compound, case, theory, remark, "adsorption energy for molecular (undissociated) adsorption, negative if favorable [eV]"
"methylated amorphous SiO2 as a model for SiOCH, with 2.8 Si–CH3 nm⁻² and 1.4 OH nm⁻²", "bis(cyclopentadienyl)cobalt adsorbed on a full inhibitor layer of acetic acid (bound by AcOH + OH* → C2H3O2* + H2O; 0.7 per nm²), slab cell with a surface area of 1.45 nm²", optB88-vdW//r2SCAN+rVV10, not checked against measurements; one patch of a glass that a learned potential made; the slab may have a lower form, -0.75
bare Ru(0001) surface, "RuO4 adsorbed on a full inhibitor layer of iodoethane (bound by EtI → C2H4* + I* + ½ H2; 2.5 per nm²), less one molecule per cell,, slab cell with a surface area of 1.57 nm²", rev-vdW-DF2//r2SCAN+rVV10, not checked against measurements, -4.07
bare TiN(100), "pentakis(dimethylamido)tantalum adsorbed, 1.16 nm² cell", r2SCAN+rVV10, not checked against measurements; crowded by its periodic images, -1.99
amorphous Al2O3 surface with an OH density of 7.2 nm⁻², "trimethylaluminium adsorbed on a full inhibitor layer of acetic acid (bound by AcOH + OH* → C2H3O2* + H2O; 5.4 per nm²), slab cell with a surface area of 1.11 nm²", r2SCAN+rVV10, not checked against measurements; one patch of a glass that a learned potential made; the reference layer relaxed to a lower form; the slab has a lower form, -1.34
β-phase Si3N4(0001) covered by 6.0 OH and 6.0 NH per nm², "HfCl4 adsorbed on a full inhibitor layer of (dimethylamino)trimethylsilane (bound by SiMe3(NMe2) + H* → SiC3H9* + C2H7N; 2.0 per nm²), less one molecule per cell,, slab cell with a surface area of 1.50 nm²", HSE06-D3(BJ)//r2SCAN+rVV10, not checked against measurements; includes a rearrangement of the surface; the slab has a lower form, -2.00
bare Cu(111), "H2O adsorbed on a full inhibitor layer of iodoethane (bound by EtI → C2H5* + I*; 2.7 per nm²), 1.48 nm² cell", r2SCAN+rVV10, this method missed its lab check on layers' densities and losses, -0.17
bare Mo(110) surface, "1,3-dimethylimidazol-2-ylidene adsorbed, slab cell with a surface area of 1.12 nm²", r2SCAN+rVV10, -, -3.68
bare W(110) surface, "dichlorodimethylsilane adsorbed, slab cell with a surface area of 1.13 nm²", optB88-vdW//r2SCAN+rVV10, not checked against measurements, -0.72
amorphous HfO2 with 6.7 OH per nm², "H2O adsorbed on a full inhibitor layer of hexamethyldisilazane (bound by SiMe3(NHSiMe3) + H* → SiC3H9* + SiC3H11N; 2.5 per nm²), 1.19 nm² cell", ωB97M-V//r2SCAN+rVV10, r2SCAN+rVV10 missed its lab check on layers' densities and losses; one patch of a glass that a learned potential made, -1.02
"Cu2O(100) with bridging OH at an areal density of 5.6/nm², standing in for copper's native oxide", "MoCl5 adsorbed on a full inhibitor layer of butanethiol (bound by BuSH + OH* → C4H9S* + H2O; 5.6 per nm²), slab cell with a surface area of 1.43 nm²", rev-vdW-DF2//r2SCAN+rVV10, "not checked against measurements; the adsorbed precursor is ionized, so this holds only at about one per cell", -0.76